Task: estimate the r2SCAN+D3(BJ) result for a sheet of HfSeTe (C2/m) (2 layers).
Answer: mean distance to the nearest neighbour 2.737 Å, height between the outermost atoms 10.16 Å and mean spacing of the layers 6.578 Å

Q: What does r2SCAN+D3(BJ) give for a sheet of monoclinic MoNbS₄ (Cm) (1 layer)?
A: The mean distance to the nearest neighbour is 2.421 Å, the height between the outermost atoms is 3.110 Å, the lattice constant a is 3.269 Å and the lattice constant b is 5.668 Å.